Calculated properties

CoCuLi₄O₄ (P2/m, No. 10), under biaxial strain of +1% in the (001) plane | GGA-PBE | d_max from Co to its first coordination shell: 1.905 Å | εzz (z normal to the (001) plane): -0.695 %